Simulation summary

Calculations on a complex of F at the O position and Al at the Hf position in o-HfO2 (space group Pca21, #29) (charge -1, spin 1/2, on the O site with 3 Hf at a mean 2.10 Å, about C1 symmetry, nucleus: Hf with 6 O at 2.05 to 2.38 Å and 1 F at 2.47 Å, with the most spin) with HSE (remark: hardly checked against measurements for such a metal; this charge is never the stable one; the electron may be partly the host's own; the orbital term is left out, and may be large; the isotropic part lacks core polarization) yield a ¹⁷⁷Hf isotropic hyperfine parameter a_iso of 15.4 MHz and a ¹⁷⁷Hf dipolar HFC A_dip (A∥ = A_iso + 2A_dip) of 6.52 MHz.
Calculations on Sn at the Hf position in tetragonal HfSiO4 (space group I41/amd, #141) (total magnetization (μB): 1 for q = +1, 0 for q = 0) with DD-r2SCAN (remark: such values missed their lab check) yield a vertical emission energy for radiative electron capture at charge state +1 of 6.14 eV and an optical ionization energy (vertical) for hole detrapping from charge +1 of 2.44 eV.
With r²SCAN, we obtain for a Ge DB (Si3≡Ge•) near the relaxed-Si0.75Ge0.25(001)/SiO2 interface (0.5 Å into the Si0.75Ge0.25 from interface 2, total charge 0, reaction: Ge• + HCl → Ge-Cl + H) (remark: one path at one site in one model; the released atom ends up bonded, not free; not checked against measurements) a relative energy of the initial state (zero: separated neutral dangling bond and HCl gas molecule) of -0.02 eV, an apparent activation energy relative to the separated neutral dangling bond and gas-phase HCl of 0.81 eV and a relative energy of the final state (zero: separated neutral dangling bond and HCl gas molecule) of 0.07 eV.
Calculations on C on Si's site near the interface of SiO2 on the polar faces of 4H-SiC (1.3 Å into the amorphous SiO2 from interface 2, the C face, (000-1), of 4H-SiC against SiO2, at a site bonded to 4 O) with TASK (remark: one site in one model; a metastable level in HSE06; includes a wider rearrangement of the stack; involves a charge that breaks a bond of the interface's own; the same calculation in HSE06 missed its lab check) yield a trap energy ET − EV for the -1/-2 transition, with EV of 4H-SiC of 2.20 eV.
Calculations on Si3H8 adsorbed on F-precovered (16.3 nm⁻²) Si-terminated NbSi2(10-12) (in-plane cell area 1.53 nm²) with r2SCAN+rVV10//rev-vdW-DF2 (remark: the same calculation in rev-vdW-DF2 missed its lab check on clean surfaces; the surface itself rearranges; the layer rearranges into a lower form than its reference; it may split as it lands; an adsorbed state may be short-lived; the layer has a lower arrangement that the search missed; may include a further rebuilding of the surface; it binds differently on the clean surface) yield a shift in adsorption energy vs. the clean surface (positive if weaker) of 1.26 eV.
With harmonic transition-state theory on rev-vdW-DF2, we obtain for the reaction TiBr* → Ti* + Br* on Si/Ti-terminated C54-TiSi2(131) (axes a < b < c) (remark: this method missed its lab check on barriers) a base-10 logarithm of the forward reaction rate constant in s⁻¹ at 200 °C of 4.3, a base-10 logarithm of the forward reaction rate constant in s⁻¹ at 300 °C of 5.7, a base-10 logarithm of the forward reaction rate constant in s⁻¹ at 400 °C of 6.7 and a log10 kb (s⁻¹ per site, unit coverages) at 300 °C of 11.3.
With transition-state theory on r2SCAN+rVV10, we obtain for one adsorbed Au atom on a (111)-oriented Ir substrate compressed by 1.5% along both in-plane directions (remark: not checked against measurements) a Γ_hop per path in the easiest direction at 25 °C of 2.4e+09 s⁻¹, a Γ_hop per path in the easiest direction at 100 °C of 8.3e+09 s⁻¹ and a Γ_hop per path in the easiest direction at 250 °C of 3.5e+10 s⁻¹.
With RPBE on r2SCAN geometries, we obtain for a lattice Ga atom given an initial recoil energy in cubic GaSb (space group F-43m, #216) (individual trajectory, 144-atom cell, T = 0 K, struck atom bound to 4 Sb atoms and given 13.1 eV of kinetic energy, directed about 3° from [100] and 53° from the direction of a bonding partner, Sb atom 4.7 Å forward along the recoil axis at a lateral offset of 2.0 Å) (remark: not checked against measurements) a total formation energy of the relaxed residual defects of 1.25 eV.
Calculations on P diffusion along the Σ5 (210)[001] symmetric tilt grain boundary in bcc Mo with RPBE (remark: the same calculation in r2SCAN missed its lab check; may depend on the cell's width) yield a segregation energy, E_seg, with respect to the most stable bulk site in Mo (negative for attraction) of -2.33 eV.
Calculations on aqueous-phase Si–N bond breaking by H3PO4 in silicon nitride modeled by the SiF3-NHSiH3 cluster (with 3 extra explicit water molecules and 1 M etchant, via an associative route) with DLPNO-CCSD(T)/CBS//B3LYP-D4 plus ωB97M-V/SMD solvation (remark: this method missed its lab check) yield a free energy of intermediate 1 (adduct) at 25 °C with respect to the separated reactants of 22.3 kJ mol⁻¹.
Calculations on the band of the Si-H stretch of SiH bonded to three Si (2 modes per cell) at the reacting site after the step O-H* + O-MoO2Cl* → (O)2MoO2* + HCl (earlier: MoO2Cl2 binds at O-H and loses Cl as HCl) on Si(100)-(2×1):H,OH (one of each per dimer, OH at the same end of every dimer in a row) (in-plane cell area of 1.2 nm²) with GGA-PBEsol (remark: not checked against measurements; the product may have lower forms; rough, from few k-points) yield a per-cell infrared absorption intensity summed over x and y in the surface plane of 48 km/mol.
With transition-state theory on r2SCAN+rVV10 with PBEsol's prefactor, we obtain for a single silver atom on the (10-10) face of ruthenium (remark: this method missed its lab check on barriers; the slab's magnetism may be an artefact) a hopping rate per path in the second easiest direction at 25 °C of 7.4 s⁻¹, a hopping rate per path in the second easiest direction at 100 °C of 1400 s⁻¹, a hopping rate per path in the second easiest direction at 250 °C of 590000 s⁻¹ and a hopping rate per path in the second easiest direction at 400 °C of 1.6e+07 s⁻¹.